Calculated properties

Crystal & Case & Method & Remark & Substitution energy [eV] \\
\hline
stibnite Sb2S3 & substitutional Ge on the S site (2-fold site), 1 in 24 & vdW-DF-C09 & doubtful: it includes the strain energy of another functional's geometry & 1.92 \\